Simulation summary

Calculations on Mg/Nb co-substituted wurtzite GaN with cation-site fractions of 4.17% Mg and 2.08% Nb (stress-free, Ga<sub>45</sub>Mg<sub>2</sub>NbN<sub>48</sub> SQS supercell, one configuration) with r²SCAN (remark: not checked against measurements) yield a kt² of 1.7 %. Calculations on Ga/Lu co-substituted wurtzite AlN with cation-site fractions of 16.7% Ga and 16.7% Lu (stress-free, Al<sub>32</sub>Ga<sub>8</sub>Lu<sub>8</sub>N<sub>48</sub> SQS supercell, one configuration) with r²SCAN+rVV10 (remark: this method missed its lab check) yield a kt² of 9.2 %. Calculations on indium-doped wurtzite AlN (16.7% of cation sites) with dopants only in alternate basal planes (Al<sub>40</sub>In<sub>8</sub>N<sub>48</sub> cell at its equilibrium lattice parameters) with r²SCAN+rVV10 (remark: this method missed its lab check) yield a kt² of 5.3 %. Calculations on wurtzite ZnO with Mg on 66.7% of the cation sites (stress-free, one quasi-random Mg32Zn16O48 cell) with r²SCAN (remark: not checked against measurements) yield a kt² of 18.7 %. With DFT-LDA, we obtain for wurtzite Al<sub>0.67</sub>Sc<sub>0.33</sub>N with 8.33% of the anions replaced by P (stress-free, Al<sub>32</sub>Sc<sub>16</sub>P<sub>4</sub>N<sub>44</sub> SQS supercell, one configuration) (remark: the same calculation in r2SCAN+rVV10 missed its lab check) a kt² of 12.9 %. With r²SCAN+rVV10, we obtain for Al<sub>0.67</sub>Sc<sub>0.33</sub>N (wurtzite), Ga content 8.33% of cation sites ((0001) film, ε<sub>xx</sub> = ε<sub>yy</sub> = +1%, single SQS cell (Al<sub>28</sub>Sc<sub>16</sub>Ga<sub>4</sub>N<sub>48</sub>)) (remark: this method missed its lab check) a kt² of 25.7 %. Calculations on Ga/Gd co-substituted wurtzite AlN with cation-site fractions of 12.5% Ga and 12.5% Gd (stress-free, Al<sub>36</sub>Ga<sub>6</sub>Gd<sub>6</sub>N<sub>48</sub> SQS supercell, one configuration) with GGA-PBEsol (remark: the same calculation in r2SCAN+rVV10 missed its lab check) yield a kt² of 7.7 %. Calculations on wurtzite GaN:Sc with 50% cation substitution and Sc columns running along the c axis (Ga<sub>24</sub>Sc<sub>24</sub>N<sub>48</sub> cell at its equilibrium lattice parameters) with DFT-LDA (remark: not checked against measurements) yield a kt² of 22.2 %. Calculations on Ca/Hf co-substituted wurtzite AlN with cation-site fractions of 8.33% Ca and 8.33% Hf ((0001) film, ε<sub>xx</sub> = ε<sub>yy</sub> = 0%, single SQS cell (Al<sub>40</sub>Ca<sub>4</sub>Hf<sub>4</sub>N<sub>48</sub>)) with GGA-PBEsol (remark: the same calculation in r2SCAN+rVV10 missed its lab check) yield a kt² of 10.8 %. With GGA-PBEsol, we obtain for Zn/Hf co-substituted wurtzite AlN with cation-site fractions of 12.5% Zn and 12.5% Hf (stress-free, Al<sub>36</sub>Zn<sub>6</sub>Hf<sub>6</sub>N<sub>48</sub> SQS supercell, one configuration) (remark: the same calculation in r2SCAN+rVV10 missed its lab check) a kt² of 14.7 %. With r²SCAN+rVV10, we obtain for wurtzite-type AlN containing Si at 6.25% of cation sites and charge-balancing cation vacancies at 2.08% of cation sites ((0001) film, ε<sub>xx</sub> = ε<sub>yy</sub> = +2%, single SQS cell (Al<sub>44</sub>Si<sub>3</sub>N<sub>48</sub>)) (remark: this method missed its lab check) a kt² of 11.8 %. Calculations on wurtzite ZnO with Na on 4.17% of the cation sites and Sc on 4.17% of the cation sites (stress-free, one quasi-random Zn44Na2Sc2O48 cell) with r²SCAN (remark: not checked against measurements) yield a kt² of 9.9 %.